Task: estimate the r2SCAN+U result for VMnMg6O8 (space group P4/mmm).
Answer: highest phonon frequency 697 cm-1, highest longitudinal phonon frequency at gamma 687 cm-1, mean phonon frequency 372 cm-1, Debye temperature of the mean phonon frequency 713 K, widest phonon gap 0 cm-1 and zero point energy 69.1 meV/atom

Q: What does r2SCAN meta-GGA give for Ca2HfZrO6 (space group P21/c)?
A: The highest phonon frequency is 782 cm-1, the mean phonon frequency is 324 cm-1, the Debye temperature of the mean phonon frequency is 621 K, the widest phonon gap is 137 cm-1, the zero point energy is 60.2 meV/atom and the isochoric specific heat at 298 K is 0.448 J/(g K).

Task: estimate the r2SCAN+rVV10 result for EuCl3 (space group P2_1/m) (remark: may be too low, without LO-TO splitting).
Answer: highest phonon frequency 241 cm-1

Q: What does r2SCAN+U give for Ca2FeNbO6 (space group P21/c)?
A: The highest phonon frequency is 791 cm-1, the mean phonon frequency is 337 cm-1, the Debye temperature of the mean phonon frequency is 646 K, the widest phonon gap is 140 cm-1, the zero point energy is 62.6 meV/atom and the isochoric specific heat at 298 K is 0.606 J/(g K).